DFT results

crystal	symmetry	method	result
Cs2MoI2Cl4	I4/mmm	r²SCAN+U+rVV10	average Bader charge of Cs 0.86 e; average Bader charge of Mo 1.81 e; average Bader charge of I -0.50 e; average Bader charge of Cl -0.63 e
TmMn6Ge6	P6/mmm	DFT-r2SCAN	average Bader volume of Tm 14.1 Å³; average Bader volume of Mn 11.7 Å³; average Bader volume of Ge 17.2 Å³
C10H16Cu2I2NP	P-1	r²SCAN+rVV10	average Bader charge of N -1.32 e; average Bader charge of H 0.04 e; average Bader charge of Cu 0.38 e; average Bader charge of C -0.09 e; average Bader charge of P 1.70 e; average Bader charge of I -0.48 e
nickel(IV) oxide	R-3m	r²SCAN+U+rVV10	electron effective mass mn* (density of states) 3.1 m_e; effective conduction band density of states (300 K) 1.4e+20 per cm³; energy difference between the first and second conduction bands 1.03 eV; hole effective mass mp* 3.3 m_e; density-of-states mass md* for holes 13 m_e; valence band effective density of states Nv at 300 K 1.1e+21 per cm³